At the HSE06-D3(BJ) on r2SCAN+rVV10 geometries level, bilayer SnSe$_2$ (antiparallel, midway between AbC AcB and AbC BaC) (biaxial strain of -2%, stacking sequence read from the bottom up, capital letters denote anions) (remark: not checked against measurements; sensitive to the layer spacing, which this method didn't relax) shows a ΔE vs. AbC AcB stacking of 27.50 meV per unit cell.
At the r2SCAN+rVV10 level, an antiparallel bilayer of HfSe2 with its upper layer shifted 1/6 of the cell's long diagonal from AbC CbA stacking (at +2% biaxial strain, sites lettered from the bottom, anions in capitals, AbC AcB is at 1/3) (remark: not checked against measurements) shows a ΔE vs. AbC AcB stacking of 42.07 meV per unit cell, an interlayer spacing d (between the facing atomic planes) of 3.506 angstrom and an electrostatic potential of the top vacuum region relative to the bottom one of 10.9 mV.